Simulation summary

At the DFT (r2SCAN) level, Pt4Pd2Mg2P [I4/mmm, #139] shows a states at the Fermi level of 0.42 per eV per atom.